Calculated properties

Formula  Case  Method  Change in outward dipole moment per cell from the initial surface to the transition state [e Å]  Hirshfeld atomic charge q(Ge) of the reacting atom at the TS [e]  Hirshfeld atomic charge q(Si) of the reacting atom at the TS [e]  Hirshfeld atomic charge q(O) of the reacting atom at the TS [e]  Hirshfeld atomic charge q(H) of the reacting atom at the TS [e]  Change in supercell dipole along the outward surface normal, from the pre-reaction surface to the post-reaction surface free of gaseous products [e Å]
Ge(111), with one H on each top Ge atom  etch step (*Ge)SiBr3 + H2O(g) → *GeH + SiBr3(OH)(g) (H2O breaking the last Si-Ge back bond), 1.25 nm² cell  r2SCAN+rVV10  0.39  -0.08  0.33  -0.13  0.09  0.18